Computed values

PET-OMat-S (machine-learned potential) gives a neutral As interstitial in In5Al2PAs6 (Imm2) (28-atom cell, from the pure elements) a formation energy of 2.50 eV. DFT-PBEsol gives neutral V_C (next to 3 Ge and 1 Si) in C2GeSi7 (R3m) (30-site supercell, all Δμ = 0 relative to the elemental phases) a formation energy of -0.55 eV.